{"compound": "KTi8O8N4", "space_group": "P-3m1", "method": "r²SCAN", "shear modulus [GPa]": 37, "Young's modulus [GPa]": 94}
{"compound": "HfGe2N4", "space_group": "P-3m1", "method": "r²SCAN", "shear modulus [GPa]": 81, "Young's modulus [GPa]": 190}
{"compound": "Hf3S4", "space_group": "P6_3/m", "method": "r²SCAN", "shear modulus [GPa]": 47, "Young's modulus [GPa]": 119}
{"compound": "GdIn7TeSe19", "space_group": "P2_1", "method": "r²SCAN+rVV10", "shear modulus [GPa]": 7, "Young's modulus [GPa]": 19}
{"compound": "Cs2Cu4TiMoTe4Se4", "space_group": "C2", "method": "r²SCAN", "shear modulus [GPa]": 12, "Young's modulus [GPa]": 29}
{"compound": "CaLaIrSn", "space_group": "Pnma", "method": "r²SCAN", "shear modulus [GPa]": 23, "Young's modulus [GPa]": 57}
{"compound": "MnFe3Co4", "space_group": "R-3m", "method": "r²SCAN", "shear modulus [GPa]": 125, "Young's modulus [GPa]": 312}
{"compound": "AsP14S2", "space_group": "Pc", "method": "r²SCAN+rVV10", "shear modulus [GPa]": 14, "Young's modulus [GPa]": 36}
{"compound": "NiBe3Zn2", "space_group": "R-3m", "method": "r²SCAN", "shear modulus [GPa]": 109, "Young's modulus [GPa]": 260}
{"compound": "In6Al6SbAs11", "space_group": "P1", "method": "r²SCAN+rVV10", "shear modulus [GPa]": 35, "Young's modulus [GPa]": 90}
{"compound": "CuAlSi2N4", "space_group": "I-4", "method": "r²SCAN+rVV10", "shear modulus [GPa]": 134, "Young's modulus [GPa]": 339}
{"compound": "dilithium chromate", "space_group": "R-3", "method": "r²SCAN", "shear modulus [GPa]": 18, "Young's modulus [GPa]": 47}